Simulation summary

Crystal	Symmetry	Case	Method	Remark	Result
TaRuP	Pnma, No. 62	neutral phosphorus on the ruthenium site (PRu), 24 atoms/cell	DFT-PBEsol	-	density of states within about 0.4 eV of the Fermi energy 0.464 states/eV per atom
1T-titanium disulfide	-	antimony at the sulfur position (SbS), substitution level 1/18	rVV10	-	density of states within about 0.4 eV of the Fermi energy 0.404 states/eV per atom
WRh₃	P6₃/mmc, No. 194	gallium at the tungsten position (GaW), 25% Ga doping	DFT (LDA)	-	density of states within about 0.4 eV of the Fermi energy 0.740 states/eV per atom
Hf₄N₃	R3m, No. 160	-	rev-vdW-DF2	doubtful: the average over energy may be far from the value at the Fermi level itself, and can even change the other way	density of states within about 0.4 eV of the Fermi energy 0.416 states/eV per atom
NiAs-type SnCu	P6₃/mmc, No. 194	-	DFT-PBEsol	-	density of states within about 0.4 eV of the Fermi energy 0.298 states/eV per atom
bcc hafnium	-	-	DFT-r2SCAN	-	density of states within about 0.4 eV of the Fermi energy 1.857 states/eV per atom; stiffness matrix element C11 62.83 GPa; stiffness matrix element C12 123.2 GPa; stiffness matrix element C44 56.87 GPa
ZrIr₃B₄	P6₃/m, No. 176	hafnium at the zirconium position (HfZr), 16.7% Hf doping	DFT-PBEsol	-	density of states within about 0.4 eV of the Fermi energy 0.279 states/eV per atom
NbRh₄Al₅	P4/mmm, No. 123	tantalum at the niobium position (TaNb), substitution level 1/4	optPBE-vdW	-	density of states within about 0.4 eV of the Fermi energy 0.355 states/eV per atom
MnPt4Ni5	P4/m	-	optPBE-vdW	-	density of states within about 0.4 eV of the Fermi energy 1.366 states/eV per atom; near-EF spin polarization -13.59 %; maximum atom-resolved spin moment 3.300 μ_B
Ru₇Ir₅	P3m1, No. 156	-	optB88-vdW	-	density of states within about 0.4 eV of the Fermi energy 0.894 states/eV per atom
ordered GaAs₀.₃₇₅Sb₀.₆₂₅	P1, No. 1	tin at the antimony position (SnSb) (site 5 of 5), substitution level 1/10	DFT-r2SCAN	-	density of states within about 0.4 eV of the Fermi energy 0.117 states/eV per atom
LaNi₂GeN	C2/c, No. 15	neutral germanium vacancy (VGe), 30 atoms/cell	DFT-HSE06	-	density of states within about 0.4 eV of the Fermi energy 0.389 states/eV per atom
BaPbNb₂O₆	P4/mmm, No. 123	-	DFT (LDA)	-	density of states within about 0.4 eV of the Fermi energy 0.299 states/eV per atom
Sr₅Pb₃F	Fmmm, No. 69	-	vdW-DF3-opt1	-	density of states within about 0.4 eV of the Fermi energy 0.608 states/eV per atom
BaAg2GeSe4	I-42m	-	DFT (LDA)	-	density of states within about 0.4 eV of the Fermi energy 0.042 states/eV per atom
Ca₂AgCu₄As₃	P-4m2, No. 115	neutral arsenic vacancy (VAs) (4-fold site), 30 atoms/cell	DFT-PBEsol	-	density of states within about 0.4 eV of the Fermi energy 0.326 states/eV per atom